{"formula": "SrCaAu2Bi2", "sg": "No. 156", "case": "(2+2) SL", "xc": "WC", "remark": "doubtful: it includes the strain energy of another functional's geometry", "energy of formation [eV per atom]": -0.71}
{"formula": "Hf4Os2Al3In3", "sg": "No. 187", "case": "(1+1) SL", "xc": "r²SCAN+SOC", "energy of formation [eV per atom]": -0.33}
{"formula": "Fe6ScAlN", "sg": "No. 123", "case": "(2+2) SL", "xc": "MACE-MPA-0 (machine-learned potential)", "energy of formation [eV per atom]": -0.18}
{"formula": "Fe2CuCo2NiCd2", "sg": "No. 115", "xc": "SevenNet-l3i5 (machine-learned potential)", "remark": "doubtful: it relaxed to a cell whose proportions differ from the given one's by over 8%", "energy of formation [eV per atom]": 0.20}
{"formula": "NbSiC2", "sg": "No. 26", "xc": "WC", "remark": "doubtful: it includes the strain energy of another functional's geometry", "energy of formation [eV per atom]": 0.06}
{"formula": "In2BiAs", "sg": "P-4m2", "xc": "DFT (r2SCAN)", "energy of formation [eV per atom]": -0.19}
{"formula": "CaAuBi", "sg": "No. 186", "xc": "OFR2", "remark": "doubtful: it includes the strain energy of another functional's geometry", "energy of formation [eV per atom]": -0.71}
{"formula": "HfTaS2Se2", "sg": "No. 8", "xc": "hybrid DFT (HSE06)", "remark": "doubtful: it includes the strain energy of another functional's geometry", "energy of formation [eV per atom]": -1.28}
{"formula": "NaAgCdSeS", "sg": "No. 156", "case": "(3+3) SL", "xc": "hybrid DFT (HSE06)", "energy of formation [eV per atom]": -0.70}
{"formula": "ZrMnGeC", "sg": "No. 187", "xc": "PET-OMat-S (machine-learned potential)", "energy of formation [eV per atom]": -0.41}
{"formula": "WFe3", "sg": "No. 63", "xc": "RPA@PBEsol", "remark": "doubtful: it includes the strain energy of another functional's geometry", "energy of formation [eV per atom]": 0.10}
{"formula": "Ti2Ni3", "sg": "No. 63", "xc": "hybrid DFT (HSE06)", "energy of formation [eV per atom]": -0.40}
{"formula": "IrGeP", "sg": "No. 31", "xc": "BLYP", "energy of formation [eV per atom]": -0.36}
{"formula": "Sc2MnFeCoAl", "sg": "No. 10", "case": "(2+2) SL", "xc": "DFT (r2SCAN)", "remark": "doubtful: it includes the strain energy of another functional's geometry", "energy of formation [eV per atom]": -0.25}
{"formula": "BaCdSb2", "sg": "P4/nmm", "xc": "PET-OMAD-S (machine-learned potential)", "energy of formation [eV per atom]": -0.62}
{"formula": "Ti4MnCr", "sg": "Cmmm", "case": "1 + 1 superlattice", "xc": "DFT (r2SCAN)", "energy of formation [eV per atom]": 0.06}
{"formula": "BaIrS2", "sg": "No. 63", "xc": "PET-MAD-S 1.6 (machine-learned potential)", "energy of formation [eV per atom]": -1.30}
{"formula": "BaMg2AuZn", "sg": "No. 107", "xc": "DFT (r2SCAN)", "energy of formation [eV per atom]": -0.40}
{"formula": "AuAlSn", "sg": "No. 131", "case": "(1+1) SL", "xc": "vdW-DF3-opt2", "energy of formation [eV per atom]": -0.17}
{"formula": "Co4Fe2AlGa", "sg": "No. 59", "case": "(2+2) SL", "xc": "DFT (r2SCAN)", "energy of formation [eV per atom]": -0.34}
{"formula": "hexagonal Gd2O3", "sg": "P-3m1", "observed": "Gd2O3 (Ia-3): formation enthalpy -1818 kJ/mol", "xc": "DFT (r2SCAN)", "energy of formation [eV per atom]": -3.74}
{"formula": "TaAgCu2", "sg": "No. 139", "xc": "SevenNet-0 (machine-learned potential)", "energy of formation [eV per atom]": 0.17}
{"formula": "RuPtCuAl3", "sg": "Cmmm", "case": "1 + 1 superlattice", "xc": "rMS-RPBEl", "remark": "doubtful: it includes the strain energy of another functional's geometry", "energy of formation [eV per atom]": -0.73}
{"formula": "C15 NbCo2", "sg": "No. 227", "observed": "formation enthalpy -13.7 kcal/mol (298 K)", "xc": "MACE-MPA-0 (machine-learned potential)", "energy of formation [eV per atom]": -0.16}